Q: What does rev-vdW-DF2 give for dissociation of adsorbed Co(NO) into Co* and NO* on Co/Si-terminated CoSi2(110)?
A: The Co-N distance in the transition state (breaking bond) is 2.24 Å, the magnitude of the transition state's imaginary frequency (rigid slab) is 181 cm-1, the net Bader charge on the adsorbate in the transition state is -0.50 e and the zero-point correction to the forward barrier is 0.00 eV.